At the optB88-vdW level, CoAl₇ (P2/m) (at the lattice parameters of AgAl₇) shows a density of states within about 0.2 eV of the Fermi level of 0.529 states/eV per atom.
At the PET-OMAD-S (machine-learned potential) level, Sr2CaMgZn2N4 (Amm2) shows a highest zone-centre vibration of the computed cell of 713.6 cm⁻¹.
According to HSE06, Cu2TlAlS4 (I-4) has an electron effective mass of 0.20 electron masses.
According to PBEsol, ZrNb₂Mo (P4/mmm) has a phonon-limited resistivity at 300 K of 21.8 μΩ cm.
According to GLLB-SC, MgCdSSe (R3m) (-2.25% biaxial strain in the (0001) plane) has a computed smallest direct gap of 2.642 eV.
According to PET-OMAD-S+D3(BJ) (machine-learned potential), CdI2-type hafnium disulfide (+1.5% [11̄00]/[112̄0] shear strain) has a mean lattice thermal conductivity at 300 K of 11.93 W/(m K), a lattice thermal conductivity across the c axis at 300 K of 16.05 W/(m K), a lattice thermal conductivity along the c axis at 300 K of 3.694 W/(m K) and a mean lattice thermal conductivity at 300 K with a single isotope of each element of 12.04 W/(m K).
According to r2SCAN+SOC, HfCuIn (P63/mmc) has a density of states within about 0.2 eV of the Fermi level of 0.707 states/eV per atom.
According to r2SCAN, Ta₂Nb₂Pt (Cm) (+3.6% axial strain in the [010] direction) (remark: without LO-TO splitting) has a highest zone-center phonon of 239 cm⁻¹.
According to r2SCAN, Sc₄Au₄CuAg₃ (I4mm) has a volume of 18.0 Å³ per atom.
At the HSE06 level, GaAl2Sb3 (I-4m2) (at 1.5 GPa) shows a computed band gap of 1.46 eV.
At the AM05 level, Sc₆Ga₂N (Fm3̄m) (biaxial ε∥ = +1%, (001) plane) shows a density of states within about 0.2 eV of the Fermi level of 0.886 states/eV per atom.
At the optB88-vdW level, tantalum tetratelluride (P4/mcc) (+2.25% [110]/[001] shear strain) shows an energy relative to the unstrained cell of 0.554 meV/atom and a shear stress of 0.268 GPa.
According to r2SCAN+rVV10, Hf₂GaC (R3̄m) has a formation energy of -0.86 eV per atom.
According to PBEsol+D3(BJ), Cs₂Ca₂AsBi (P4mm) has a volume of 37.3 Å³ per atom.
According to HSE06+BSE, Ba3TaNbO8 (R3m) has a binding energy of the lowest direct exciton of 1.174 eV, an energy of the lowest bright exciton of 5.069 eV and a refractive index at 589 nm with excitons of 1.984.
At the SG4 level, Li2Ba2SbBi (P-6m2) shows an elastic constant C13 of 20.03 GPa, an elastic constant C33 of 41.02 GPa, an elastic constant C44 of 27.23 GPa, a Poisson's ratio (Hill average) of 0.193, a longitudinal speed of sound in a polycrystal of 3.398 km/s and a transverse speed of sound in a polycrystal of 2.096 km/s.